- Ag$_{2}$ZnF$_{4}$ (silver zinc fluoride) (space group I4/mmm): DFT (PBEsol) theoretical band gap 0.74 eV